With GGA-PBE, we obtain for a 2D sheet of BiSbS3 (keeping the BiSbSe3 lattice) a ⟨dNN⟩ of 2.786 angstrom, a thickness between the outermost atoms of 6.330 angstrom and an average distance from the S site to the atoms in its nearest-neighbour shell of 2.866 angstrom. Calculations on Fe2CoAu (P4/mmm) (-4.5% (110) biaxial strain, out-of-plane dimension fixed) with GGA-PBE (remark: doubtful) yield a ⟨dNN⟩ of 2.402 angstrom. Calculations on Sr2Br3I (P-6m2) (+2.25% biaxial strain in the (10-10) plane, other dimensions held) with DFT-LDA yield a ⟨dNN⟩ of 2.988 angstrom, a shortest Br–X distance (X in the first shell) of 2.925 angstrom and a distance from Br to its farthest first-shell neighbor of 3.004 angstrom. Calculations on PdAu (Pm-3m) (on the lattice of PdCu) with GGA-PBEsol yield a ⟨dNN⟩ of 2.565 angstrom and an average distance from the Au site to its 8 nearest neighbors of 2.565 angstrom.